Relaxed structures from a DFT study of these cases:
- an O vacancy with added 2 H near the interface of Al2O3 on GaN(0001)
- an O vacancy near the interface of Al2O3 on GaN(0001)

They can include metastable forms and reference structures, such as a clean host or a free molecule. Learned potentials proposed many of the starting structures, and made any amorphous part.

A periodic cell (Al52Ga75H6N75O78, charge +2), relaxed in r2SCAN:
286
Lattice="11.4785 0 0 -0.4415 11.47 0 -0.3313 -0.3754 23.6772" pbc="T T T"
N 7.843 5.502 0.033
N 0.788 10.09 0.032
N 8.731 2.457 0.109
N 2.523 4.014 0.098
N 10.941 4.795 0.104
N 6.947 8.558 0.147
N 6.53 0.176 0.234
N 0.331 1.692 0.192
N 4.737 6.269 0.165
N 3.889 9.364 0.187
N 1.673 7.068 0.261
N 10.028 7.841 0.314
N 9.143 10.89 0.298
Ga 5.152 1.489 0.674
Ga 2.152 2.199 0.707
Ga 7.349 3.741 0.672
Ga 2.534 10.631 0.749
Ga 10.468 3.019 0.758
Ga 4.309 4.473 0.762
Ga 1.206 5.249 0.801
Ga 9.565 6.003 0.799
Ga 6.545 6.754 0.774
Ga 3.469 7.573 0.827
Ga 0.332 8.362 0.84
Ga 5.656 9.833 0.825
Ga 10.96 11.343 0.798
Ga 8.291 0.739 0.858
Ga 8.667 9.088 0.899
N 5.182 1.451 2.669
N 2.113 2.211 2.68
N 10.502 2.981 2.718
N 7.394 3.737 2.679
N 4.308 4.5 2.724
N 1.225 5.272 2.748
N 6.527 6.795 2.738
N 2.54 10.631 2.716
N 10.954 11.383 2.744
N 8.285 0.701 2.786
N 9.609 6.021 2.754
N 3.436 7.57 2.766
N 0.352 8.339 2.777
N 8.717 9.098 2.82
N 5.643 9.862 2.765
Ga 3.431 0.945 3.345
Ga 5.64 3.223 3.335
Ga 6.505 0.193 3.366
Ga 0.353 1.708 3.356
Ga 8.729 2.494 3.366
Ga 2.547 3.987 3.36
Ga 10.941 4.758 3.382
Ga 7.84 5.507 3.359
Ga 4.761 6.281 3.365
Ga 1.67 7.051 3.396
Ga 10.056 7.808 3.388
Ga 6.95 8.577 3.408
Ga 3.867 9.365 3.376
Ga 0.795 10.121 3.404
Ga 9.179 10.893 3.395
N 6.52 0.189 5.324
N 3.429 0.947 5.316
N 0.358 1.707 5.325
N 8.75 2.478 5.333
N 5.646 3.232 5.308
N 2.548 3.997 5.33
N 10.952 4.76 5.343
N 7.858 5.526 5.321
N 4.763 6.299 5.328
N 10.069 7.813 5.346
N 3.871 9.366 5.338
N 9.192 10.89 5.349
N 1.67 7.052 5.354
N 6.969 8.598 5.357
N 0.792 10.115 5.355
Ga 8.293 0.687 5.95
Ga 5.193 1.453 5.948
Ga 7.414 3.745 5.94
Ga 4.32 4.509 5.932
Ga 6.538 6.804 5.944
Ga -0.08 -0.072 5.98
Ga 2.114 2.218 5.973
Ga 10.52 2.979 5.972
Ga 1.231 5.27 5.986
Ga 9.624 6.03 5.965
Ga 3.436 7.577 5.956
Ga 0.349 8.331 5.983
Ga 8.754 9.099 5.964
Ga 5.64 9.879 5.961
Ga 2.551 10.64 5.975
N -0.059 -0.079 7.945
N 8.299 0.672 7.914
N 5.188 1.454 7.913
N 10.542 2.978 7.947
N 7.428 3.745 7.901
N 4.327 4.525 7.899
N 9.634 6.025 7.932
N 6.557 6.824 7.9
N 3.434 7.586 7.926
N 8.78 9.099 7.924
N 5.643 9.89 7.926
N 2.546 10.645 7.943
N 2.119 2.23 7.955
N 1.233 5.276 7.973
N 0.357 8.327 7.951
Ga 8.762 2.455 8.503
Ga 5.654 3.238 8.484
Ga 7.863 5.535 8.528
Ga 4.789 6.318 8.479
Ga 6.998 8.625 8.505
Ga 3.876 9.379 8.538
Ga 6.526 0.208 8.559
Ga 3.431 0.95 8.577
Ga 0.367 1.687 8.6
Ga 2.578 4.013 8.565
Ga 10.94 4.767 8.607
Ga 1.676 7.065 8.572
Ga 10.076 7.798 8.578
Ga 0.799 10.099 8.602
Ga 9.21 10.89 8.555
N 8.78 2.446 10.441
N 5.665 3.248 10.436
N 4.811 6.35 10.433
N 7.023 8.671 10.447
N 6.492 0.249 10.546
N 7.834 5.53 10.496
N 10.082 7.76 10.548
N 3.869 9.383 10.513
N 9.243 10.904 10.509
N 3.402 0.958 10.57
N 0.377 1.662 10.603
N 2.622 4.036 10.566
N 10.936 4.768 10.627
N 1.701 7.06 10.583
N 0.817 10.046 10.584
Ga 7.453 3.713 10.978
Ga 4.431 4.575 11.038
Ga 3.49 7.583 11.007
Ga 5.147 1.531 11.126
Ga 10.502 2.934 11.11
Ga 6.563 6.875 11.063
Ga 8.803 9.134 11.075
Ga 5.667 9.902 11.066
Ga 8.314 0.679 11.162
Ga 2.112 2.265 11.178
Ga 1.265 5.28 11.157
Ga 0.339 8.271 11.238
Ga 2.548 10.633 11.204
Ga -0.05 -0.15 11.261
Ga 9.54 6.022 11.264
H 8.372 0.619 12.696
O 7.458 3.269 12.81
O 5.071 4.816 12.843
O 6.636 7.388 12.833
O 9.126 9.036 12.923
O 5.371 9.853 12.894
O 4.721 2.134 12.981
O 10.467 2.917 13.037
O 3.801 7.357 12.98
O 1.883 2.573 13.073
O 1.247 5.246 13.052
O 8.964 6.127 13.1
O 2.63 10.849 13.112
O -0.196 10.859 13.081
O 0.22 7.98 13.199
H 3.095 7.835 13.445
Al 5.869 3.364 13.608
Al 8.236 7.707 13.648
Al 8.851 2.811 13.841
Al 0.513 3.657 13.785
Al 5.456 8.291 13.889
Al 4.222 10.709 13.945
Al 10.641 9.381 13.999
Al 3.305 2.386 14.115
Al 4.24 5.711 14.115
Al 0.374 6.462 14.106
Al 1.624 -0.144 14.308
O 10.855 5.061 14.555
O 8.649 1.282 14.745
H 2.848 6.216 14.827
O 5.518 0.396 14.94
O 3.991 3.95 14.924
Al 9.185 5.627 14.923
O 7.043 8.594 14.881
O 4.253 9.261 14.982
O 3.064 0.942 15.144
O 5.233 6.788 15.056
O 9.641 7.51 15.073
O 0.43 0.91 15.164
O 6.487 2.944 15.217
O 8.815 3.901 15.179
O 0.793 9.8 15.217
O 9.52 10.249 15.241
Al 10.173 0.525 15.39
O 0.987 3.442 15.497
Al 7.009 1.108 15.554
O 7.557 5.872 15.818
O 0.838 6.363 15.909
Al 8.038 9.623 15.971
Al 6.589 7.304 16.211
Al -0.07 4.772 16.317
Al 7.383 4.122 16.354
Al 2.484 6.506 16.402
Al 4.482 0.86 16.464
O 7.259 11.056 16.538
Al 0.602 2.028 16.663
Al 4.287 4.003 16.719
Al 4.062 9.128 16.712
O 2.525 8.201 16.812
O 10.323 1.434 16.865
O 9.951 5.726 16.937
Al 1.005 9.249 16.858
Al 9.682 7.495 16.985
O 8.045 8.237 17.084
O 6.144 1.395 17.153
O 3.817 2.399 17.226
O 5.863 4.497 17.387
O 3.141 5.236 17.381
O 5.333 8.022 17.351
O 10.857 8.783 17.382
O 3.933 10.76 17.396
O -0.106 3.55 17.636
O 8.487 3.795 17.784
Al 7.156 0.354 18.064
O 1.533 1.402 18.088
Al 9.597 2.47 18.066
O 1.557 9.895 18.455
O 8.492 1.181 18.748
Al 9.081 5.314 18.685
Al 3.281 2.328 18.934
O 9.696 7.171 18.94
Al 10.264 9.291 19.046
Al 5.051 7.664 19.086
Al 1.514 0.005 19.207
Al 5.861 4.63 19.236
O 5.885 10.774 19.212
O -0.647 11.008 19.227
O 2.11 3.684 19.323
O 1.578 6.643 19.296
O 3.71 8.809 19.334
O 8.667 10.089 19.301
Al 2.869 5.329 19.377
O 4.591 6.001 19.387
Al 4.067 10.659 19.355
Al 0.281 3.466 19.455
O 3.389 0.617 19.577
O 10.568 2.153 19.56
O 10.639 4.926 19.606
Al 1.898 8.453 19.611
Al 9.847 0.476 19.68
O 4.779 3.25 19.661
O 7.52 5.207 19.686
Al -0.254 6.665 19.847
O 6.485 8.088 19.929
Al 7.102 9.681 19.86
O 0.078 8.509 20.048
O 1.556 -0.278 21.114
O 6.712 2.074 21.336
O 0.539 3.617 21.338
O 2.991 5.169 21.289
O 3.939 10.603 21.296
O 9.294 0.606 21.405
O 2.017 8.63 21.428
O 5.773 4.775 21.492
O 3.384 2.29 21.559
Al 5.22 2.923 21.557
O 8.931 3.853 21.587
Al 7.585 5.132 21.642
O 10.791 6.366 21.593
O 7.23 9.755 21.625
Al 3.143 0.461 21.681
O 8.012 6.924 21.72
O 4.801 7.643 21.711
O 10.013 9.27 21.747
Al 0.451 9.591 21.762
Al 8.329 2.126 21.897
Al 2.227 3.65 21.897
Al 10.584 4.536 21.878
Al 6.616 8.068 21.89
Al 4.447 5.897 21.985
Al 3.631 8.995 22.017
Al 9.608 7.542 22.173
Al 8.746 10.474 22.162
H -0.017 1.299 22.848
H 6.241 -0.224 22.89
H 1.334 6.719 22.918
N 3.083 0.511 23.65
N 5.251 2.871 23.648

A periodic cell (Al52Ga75H6N75O78, charge +2), relaxed in r2SCAN:
286
Lattice="11.4785 0 0 -0.4415 11.47 0 -0.3313 -0.3754 23.6772" pbc="T T T"
N 7.853 5.497 0.041
N 0.793 10.089 0.021
N 8.739 2.458 0.118
N 5.618 3.235 0.112
N 2.538 4.009 0.086
N 10.947 4.798 0.121
N 4.741 6.262 0.15
N 6.957 8.555 0.142
N 6.538 0.174 0.245
N 0.342 1.692 0.191
N 1.681 7.064 0.248
N 3.896 9.367 0.166
N 10.034 7.839 0.301
N 9.15 10.893 0.301
Ga 5.155 1.456 0.736
Ga 2.162 2.195 0.712
Ga 7.399 3.75 0.744
Ga 2.541 10.63 0.737
Ga 10.482 3.014 0.767
Ga 4.303 4.488 0.798
Ga 1.219 5.246 0.801
Ga 9.572 6.01 0.809
Ga 6.552 6.753 0.772
Ga 3.477 7.576 0.814
Ga 0.338 8.359 0.831
Ga 5.663 9.824 0.823
Ga 10.967 11.341 0.798
Ga 8.3 0.736 0.87
Ga 8.676 9.087 0.897
N 5.19 1.439 2.7
N 2.124 2.205 2.679
N 10.512 2.975 2.721
N 7.414 3.734 2.716
N 4.314 4.498 2.741
N 1.236 5.266 2.743
N 6.535 6.789 2.734
N 2.548 10.626 2.704
N 10.963 11.377 2.74
N 8.294 0.696 2.793
N 9.618 6.019 2.757
N 3.445 7.566 2.752
N 0.361 8.334 2.766
N 8.726 9.093 2.815
N 5.651 9.856 2.76
Ga 6.518 0.18 3.381
Ga 3.433 0.934 3.359
Ga 0.363 1.7 3.36
Ga 8.747 2.484 3.39
Ga 5.649 3.218 3.351
Ga 2.552 3.98 3.372
Ga 10.95 4.753 3.386
Ga 7.852 5.511 3.377
Ga 4.769 6.284 3.371
Ga 1.68 7.047 3.391
Ga 10.067 7.806 3.39
Ga 6.96 8.571 3.407
Ga 3.874 9.36 3.373
Ga 0.804 10.114 3.4
Ga 9.189 10.885 3.4
N 6.53 0.18 5.328
N 3.436 0.936 5.318
N 0.365 1.695 5.322
N 8.76 2.468 5.344
N 5.655 3.224 5.312
N 2.554 3.986 5.331
N 10.96 4.751 5.341
N 7.867 5.521 5.328
N 4.771 6.293 5.326
N 1.678 7.043 5.343
N 10.078 7.806 5.342
N 3.879 9.358 5.33
N 0.8 10.105 5.346
N 9.2 10.879 5.349
N 6.979 8.591 5.352
Ga 7.423 3.738 5.949
Ga 4.327 4.501 5.933
Ga 6.546 6.799 5.948
Ga -0.072 -0.085 5.984
Ga 8.303 0.675 5.96
Ga 5.201 1.444 5.954
Ga 2.119 2.205 5.978
Ga 10.532 2.97 5.98
Ga 1.238 5.262 5.988
Ga 9.635 6.024 5.97
Ga 3.441 7.569 5.953
Ga 0.358 8.321 5.982
Ga 8.763 9.089 5.97
Ga 5.649 9.869 5.961
Ga 2.556 10.629 5.977
N -0.053 -0.098 7.944
N 8.307 0.659 7.917
N 5.195 1.446 7.913
N 2.122 2.21 7.948
N 10.55 2.963 7.948
N 7.434 3.737 7.903
N 4.333 4.512 7.889
N 9.644 6.018 7.928
N 6.563 6.816 7.895
N 3.44 7.575 7.914
N 0.367 8.312 7.941
N 8.791 9.085 7.925
N 5.654 9.882 7.916
N 2.55 10.633 7.936
N 1.24 5.262 7.965
Ga 8.767 2.444 8.504
Ga 5.658 3.231 8.491
Ga 7.872 5.531 8.528
Ga 4.794 6.305 8.47
Ga 7.005 8.616 8.505
Ga 3.885 9.369 8.525
Ga 6.532 0.198 8.562
Ga 3.439 0.936 8.577
Ga 0.373 1.665 8.606
Ga 2.585 3.991 8.555
Ga 10.945 4.755 8.604
Ga 1.682 7.052 8.572
Ga 10.093 7.788 8.589
Ga 0.804 10.078 8.608
Ga 9.216 10.876 8.562
N 8.779 2.436 10.438
N 5.666 3.247 10.441
N 4.813 6.333 10.412
N 7.026 8.661 10.441
N 6.497 0.243 10.544
N 2.628 3.996 10.535
N 7.847 5.53 10.489
N 3.881 9.377 10.482
N 9.241 10.888 10.511
N 3.414 0.941 10.563
N 0.375 1.629 10.604
N 10.936 4.754 10.61
N 1.712 7.034 10.572
N 10.107 7.752 10.555
N 0.821 10.011 10.581
Ga 7.459 3.715 10.966
Ga 4.416 4.569 11.041
Ga 6.558 6.862 11.048
Ga 3.5 7.579 10.979
Ga 5.152 1.527 11.13
Ga 10.506 2.919 11.092
Ga 1.274 5.244 11.121
Ga 8.81 9.113 11.074
Ga 5.669 9.894 11.065
Ga 8.318 0.668 11.161
Ga 2.115 2.234 11.177
Ga 2.552 10.61 11.18
Ga 9.557 6.022 11.271
Ga 0.365 8.233 11.294
Ga -0.491 11.275 11.275
H 8.372 0.632 12.695
O 7.45 3.317 12.804
O 6.59 7.38 12.813
O 4.976 4.838 12.854
O 3.811 7.452 12.916
O 9.11 8.991 12.911
O 5.355 9.867 12.886
O 4.721 2.15 12.988
O 10.457 2.93 13.014
O 1.347 5.094 12.983
O 1.868 2.478 13.071
O 8.939 6.141 13.079
O -0.22 10.749 13.079
O 2.604 10.806 13.072
O 0.317 7.87 13.252
H 3.08 7.898 13.374
Al 5.848 3.418 13.589
Al 8.167 7.699 13.634
Al 0.514 3.621 13.743
Al 8.848 2.84 13.824
Al 5.384 8.274 13.853
Al 4.187 10.715 13.927
Al 10.612 9.234 14.046
Al 3.292 2.358 14.117
Al 4.066 5.726 14.119
Al 0.829 6.384 14.19
Al 1.589 -0.208 14.268
O 10.981 5.181 14.515
H 2.594 6.369 14.582
O 8.645 1.314 14.735
Al 9.288 5.705 14.834
O 5.529 0.397 14.905
O 3.917 3.969 14.937
O 6.975 8.588 14.861
O 5.142 6.772 15.028
O 4.197 9.266 14.96
O 0.4 0.852 15.14
O 3.067 0.855 15.087
O 8.93 3.957 15.143
O 9.631 7.605 15.061
O 6.529 2.982 15.18
O 0.777 9.764 15.225
O 9.476 10.225 15.228
Al 10.141 0.488 15.364
Al 7.004 1.133 15.525
O 0.902 3.374 15.466
O 7.581 5.917 15.673
Al 7.985 9.609 15.945
O 0.911 6.21 16.123
Al 6.529 7.273 16.153
Al 7.449 4.186 16.252
Al -0.121 4.725 16.286
Al 4.481 0.807 16.4
O 7.247 11.069 16.515
Al 0.55 1.978 16.613
Al 4.308 4.005 16.712
Al 4.01 9.07 16.674
O 10.296 1.379 16.862
O 9.919 5.76 16.916
O 2.463 8.198 16.887
Al 0.984 9.292 16.875
Al 9.648 7.533 16.954
O 6.118 1.401 17.124
O 3.785 2.359 17.077
O 7.997 8.229 17.069
O 5.921 4.571 17.275
Al 2.112 6.524 17.301
O 5.305 8.006 17.333
O 10.839 8.807 17.401
O 3.916 10.727 17.371
O 3.186 5.169 17.535
O -0.153 3.511 17.623
O 8.482 3.808 17.736
Al 7.141 0.366 18.03
O 1.535 1.346 18.015
Al 9.591 2.473 18.034
O 1.544 9.934 18.479
Al 9.086 5.329 18.639
O 8.459 1.209 18.742
Al 3.118 2.236 18.714
O 9.663 7.206 18.938
O 1.496 6.752 19.018
Al 5.935 4.653 19.1
Al 5.075 7.693 19.076
Al 10.232 9.297 19.061
Al 1.483 0.01 19.233
O 5.864 10.809 19.198
O 4.535 3.509 19.311
O 3.708 8.81 19.346
O 8.643 10.123 19.303
Al 4.047 10.666 19.311
O -0.668 11.018 19.264
O 2.037 3.548 19.361
Al 3.295 4.868 19.418
O 4.734 6.029 19.443
Al 0.232 3.481 19.464
O 3.376 0.648 19.562
O 10.544 2.156 19.558
O 10.642 4.957 19.557
Al 1.887 8.497 19.595
Al 9.811 0.486 19.672
O 7.543 5.182 19.681
Al -0.287 6.695 19.803
O 6.495 8.133 19.932
Al 7.078 9.734 19.872
O 0.067 8.528 20.068
O 1.575 -0.258 21.126
O 3.034 5.123 21.243
O 6.697 2.098 21.349
O 3.94 10.61 21.271
O 9.273 0.617 21.405
O 0.529 3.635 21.356
O 2.018 8.617 21.411
O 5.765 4.693 21.543
O 3.526 2.33 21.6
O 8.943 3.854 21.591
Al 7.584 5.115 21.639
O 10.79 6.369 21.566
O 7.215 9.782 21.638
Al 3.188 0.485 21.665
O 8.001 6.912 21.714
O 4.813 7.642 21.716
O 9.994 9.274 21.745
Al 0.449 9.595 21.756
Al 8.332 2.134 21.905
Al 5.286 2.911 21.892
Al 2.24 3.627 21.881
Al 10.588 4.549 21.913
Al 6.621 8.08 21.882
Al 4.47 5.893 21.963
Al 3.637 8.997 21.991
Al 9.602 7.54 22.16
Al 8.739 10.484 22.167
H -0.006 1.299 22.846
H 6.241 -0.222 22.901
H 1.335 6.717 22.906
N 3.101 0.518 23.645

A periodic cell (Al52Ga75H6N75O78, charge +2), relaxed in r2SCAN:
286
Lattice="11.4785 0 0 -0.4415 11.47 0 -0.3313 -0.3754 23.6772" pbc="T T T"
N 7.843 5.501 0.043
N 0.795 10.085 0.025
N 8.732 2.458 0.112
N 2.522 4.011 0.11
N 10.94 4.797 0.113
N 6.534 0.177 0.236
N 0.335 1.691 0.189
N 4.741 6.272 0.159
N 6.949 8.556 0.154
N 3.899 9.367 0.204
N 1.679 7.068 0.258
N 10.031 7.84 0.314
N 9.148 10.886 0.306
Ga 5.154 1.486 0.682
Ga 2.156 2.194 0.71
Ga 7.349 3.738 0.678
Ga 10.471 3.017 0.758
Ga 4.31 4.476 0.762
Ga 1.208 5.25 0.802
Ga 9.566 6.005 0.804
Ga 6.543 6.754 0.778
Ga 3.474 7.572 0.827
Ga 0.336 8.362 0.835
Ga 5.666 9.837 0.836
Ga 2.536 10.629 0.756
Ga 10.966 11.34 0.793
Ga 8.295 0.738 0.857
Ga 8.671 9.085 0.902
N 5.185 1.453 2.672
N 2.118 2.212 2.679
N 10.505 2.984 2.715
N 7.394 3.74 2.678
N 4.312 4.505 2.721
N 1.229 5.277 2.745
N 6.527 6.801 2.737
N 2.543 10.635 2.718
N 10.958 11.386 2.738
N 8.285 0.703 2.783
N 9.61 6.026 2.755
N 3.441 7.576 2.762
N 0.356 8.346 2.771
N 8.718 9.103 2.821
N 5.647 9.87 2.77
Ga 0.358 1.711 3.349
Ga 5.639 3.227 3.335
Ga 6.507 0.198 3.372
Ga 3.435 0.949 3.35
Ga 8.73 2.497 3.359
Ga 2.552 3.991 3.355
Ga 10.945 4.761 3.375
Ga 7.839 5.511 3.355
Ga 4.762 6.285 3.364
Ga 1.675 7.058 3.387
Ga 10.061 7.816 3.382
Ga 6.951 8.583 3.408
Ga 3.87 9.37 3.377
Ga 0.799 10.128 3.402
Ga 9.182 10.901 3.39
N 6.519 0.197 5.329
N 3.433 0.956 5.319
N 0.364 1.714 5.313
N 8.747 2.483 5.32
N 5.644 3.238 5.304
N 2.554 4.004 5.32
N 10.957 4.768 5.332
N 7.854 5.534 5.313
N 4.763 6.307 5.323
N 1.677 7.064 5.337
N 10.073 7.831 5.337
N 3.874 9.376 5.335
N 9.193 10.906 5.343
N 6.965 8.61 5.353
N 0.798 10.131 5.35
Ga 10.518 2.981 5.947
Ga 7.413 3.749 5.927
Ga 4.322 4.518 5.932
Ga 9.625 6.042 5.936
Ga 6.535 6.816 5.936
Ga 8.749 9.116 5.947
Ga -0.078 -0.06 5.975
Ga 8.291 0.698 5.952
Ga 5.194 1.463 5.955
Ga 2.116 2.229 5.969
Ga 1.242 5.284 5.967
Ga 3.439 7.588 5.952
Ga 0.362 8.343 5.965
Ga 5.637 9.888 5.969
Ga 2.557 10.65 5.98
N -0.061 -0.059 7.941
N 8.289 0.687 7.92
N 5.187 1.468 7.922
N 10.533 2.975 7.909
N 7.424 3.747 7.883
N 4.331 4.538 7.896
N 1.25 5.298 7.944
N 9.635 6.046 7.894
N 6.553 6.841 7.889
N 3.44 7.602 7.912
N 0.379 8.348 7.924
N 8.768 9.128 7.901
N 5.637 9.9 7.936
N 2.558 10.66 7.947
N 2.119 2.247 7.95
Ga 8.76 2.47 8.501
Ga 5.653 3.253 8.49
Ga 10.951 4.766 8.519
Ga 7.859 5.539 8.473
Ga 4.783 6.337 8.484
Ga 10.086 7.838 8.504
Ga 6.997 8.639 8.502
Ga 9.206 10.91 8.548
Ga 6.517 0.216 8.571
Ga 3.428 0.969 8.584
Ga 0.365 1.712 8.592
Ga 2.582 4.031 8.559
Ga 1.695 7.086 8.575
Ga 3.872 9.377 8.566
Ga 0.804 10.121 8.582
N 8.775 2.463 10.446
N 5.664 3.266 10.444
N 7.846 5.525 10.437
N 4.817 6.369 10.42
N 10.098 7.826 10.447
N 10.941 4.76 10.485
N 7.021 8.678 10.458
N 3.863 9.381 10.539
N 9.237 10.928 10.505
N 6.478 0.253 10.572
N 3.39 0.99 10.58
N 0.37 1.709 10.6
N 2.619 4.066 10.562
N 1.716 7.087 10.58
N 0.818 10.09 10.559
Ga 7.451 3.728 10.985
Ga 4.429 4.606 11.043
Ga 9.59 6.049 11.005
Ga 6.583 6.859 11.005
Ga 5.136 1.556 11.141
Ga 10.494 2.98 11.113
Ga 1.231 5.301 11.094
Ga 8.809 9.149 11.059
Ga 5.653 9.899 11.075
Ga -0.045 -0.1 11.219
Ga 8.309 0.697 11.16
Ga 2.102 2.309 11.195
Ga 3.504 7.579 11.17
Ga 0.352 8.315 11.184
Ga 2.549 10.652 11.191
H 8.357 0.666 12.695
O 7.445 3.359 12.841
O 6.827 7.198 12.815
O 4.988 4.804 12.86
O 0.856 5.287 12.93
O 9.429 6.252 12.877
O 9.12 9.075 12.916
O 5.382 9.745 12.941
O 4.722 2.125 13.006
O 3.936 7.333 12.994
O -0.163 10.972 13.05
O 1.873 2.673 13.095
O 10.433 3.003 13.059
O 0.12 8.083 13.122
O 2.649 10.872 13.102
Al 5.83 3.403 13.63
Al -0.399 6.452 13.624
Al 8.372 7.64 13.617
Al 5.521 8.08 13.722
Al 0.472 3.726 13.849
Al 8.826 2.83 13.86
Al 10.683 9.512 13.901
Al 4.236 10.702 13.896
Al 3.294 2.436 14.128
Al 4.123 5.819 14.062
Al 1.655 -0.09 14.319
O 8.653 1.268 14.731
O 10.852 5.122 14.796
O 7.039 8.534 14.835
H 3.265 8.757 14.75
O 3.978 3.962 14.945
H 2.654 6.153 14.901
O 5.531 0.303 14.955
O 3.071 0.974 15.14
O 5.193 6.804 15.053
O 9.589 7.338 15.054
O 4 9.308 15.07
O 0.421 0.928 15.168
O 6.456 2.887 15.211
O 0.811 9.836 15.196
O 9.535 10.225 15.195
O 8.786 3.832 15.27
Al 10.167 0.507 15.395
Al 9.159 5.537 15.355
Al 7.019 1.062 15.531
O 0.999 3.455 15.559
O 7.44 5.773 15.868
Al 8.047 9.573 15.917
Al 6.564 7.285 16.183
Al 7.296 4.009 16.43
Al 4.492 0.865 16.461
Al -0.017 4.766 16.475
Al 2.352 6.448 16.52
O 7.283 11.011 16.512
Al 0.584 2.005 16.68
Al 4.261 4.002 16.732
O 0.69 6.314 16.729
O 2.485 8.185 16.79
Al 0.964 9.233 16.841
O 10.316 1.362 16.895
Al 3.994 9.114 16.931
O 8.058 8.194 17.043
O 6.178 1.368 17.134
O 9.757 5.688 17.067
Al 9.709 7.488 17.113
O 3.827 2.383 17.243
O 5.83 4.425 17.447
O 5.345 8.014 17.355
O 10.799 8.862 17.376
O 3.947 10.799 17.432
O 3.189 5.235 17.451
O -0.19 3.475 17.682
O 8.43 3.709 17.853
Al 7.184 0.313 18.04
O 1.532 1.389 18.098
Al 9.6 2.424 18.087
O 1.555 9.886 18.435
Al 9.033 5.239 18.744
O 8.496 1.135 18.763
Al 3.259 2.32 18.939
O 9.743 7.236 18.995
Al 5.085 7.642 19.098
Al 10.267 9.278 19.093
Al 1.514 -0.011 19.214
O 3.736 8.827 19.219
O 5.901 10.77 19.213
O 2.082 3.671 19.332
Al 5.842 4.604 19.281
O 8.67 10.079 19.326
O -0.642 10.995 19.272
Al 2.88 5.309 19.402
O 4.608 5.999 19.444
O 1.633 6.646 19.409
Al 4.094 10.695 19.38
Al 0.258 3.442 19.495
O 3.384 0.618 19.599
O 10.55 2.128 19.61
O 10.631 4.927 19.62
Al 1.92 8.455 19.614
Al 9.844 0.449 19.708
O 4.746 3.24 19.698
O 7.499 5.206 19.717
Al -0.21 6.661 19.861
O 6.508 8.085 19.938
Al 7.107 9.685 19.883
O 0.119 8.523 20.073
O 1.568 -0.284 21.123
O 6.707 2.074 21.344
O 3.002 5.138 21.308
O 3.964 10.598 21.292
O 9.281 0.594 21.427
O 0.531 3.61 21.362
O 2.064 8.653 21.422
O 5.775 4.762 21.509
O 3.374 2.277 21.588
Al 5.208 2.913 21.582
O 8.93 3.854 21.595
O 10.806 6.365 21.604
O 7.224 9.754 21.644
Al 3.145 0.456 21.688
Al 7.58 5.125 21.677
O 8.016 6.916 21.732
O 4.806 7.652 21.702
O 10.013 9.263 21.741
Al 0.469 9.583 21.755
Al 8.326 2.121 21.9
Al 2.223 3.637 21.914
Al 10.582 4.54 21.894
Al 6.625 8.063 21.902
Al 4.449 5.897 21.976
Al 3.655 9.006 22.047
Al 9.615 7.537 22.172
Al 8.747 10.463 22.174
H -0.012 1.299 22.845
H 6.245 -0.223 22.892
H 1.339 6.715 22.915
N 3.089 0.503 23.655
N 5.25 2.867 23.656
